First-principles data

formula	space group	system	functional	remark	E_form [eV/atom]
ordered Hf₀.₅Zr₂.₅In₄	No. 65	-	r2SCAN	-	-0.2
Pb2HgSnTeSe3	Pm	-	HSE06	doubtful: it includes the strain energy of another functional's geometry	-0.4
MgVN₂	No. 166	-	r²SCAN+D3(BJ)-ATM	doubtful: it includes the strain energy of another functional's geometry	-1.2
NiCO₅	No. 1	atomically thin sheet, 1 ML	r²SCAN+rVV10	doubtful: the run may have ended in a false, metastable or unconverged electronic or spin state	-0.8